Simulation summary

Task: estimate the HSE result for Y on Al's site next to Y on Al's site in wurtzite AlN in P63mc (charge -1, spin 1/2, about Cs symmetry, nucleus: Al with 4 N at 1.82 to 1.91 Å, 3.13 Å from the atom with the most spin, mean of 2 alike) (remark: the isotropic part lacks core polarization).
Answer: principal ²⁷Al hyperfine value (smallest in size) 20.8 MHz, principal ²⁷Al hyperfine value (middle in size) 21.2 MHz and principal ²⁷Al hyperfine value (largest in size) 23.7 MHz

Task: estimate the HSE result for the complex formed by substitutional Hf on the Al site and substitutional Hf on the Al site in theta-Al2O3 (charge +1, spin 1/2, on the Al site with 6 O at a mean 1.93 Å and the Al site with 6 O at a mean 1.93 Å, about Cs symmetry, nucleus: Al with 4 O at 1.74 to 1.78 Å, 3.25 Å from the atom with the most spin, mean of 2 alike) (remark: the isotropic part lacks core polarization).
Answer: principal ²⁷Al hyperfine value (smallest in size) 8.48 MHz, principal ²⁷Al hyperfine value (middle in size) 9.09 MHz and principal ²⁷Al hyperfine value (largest in size) 10.3 MHz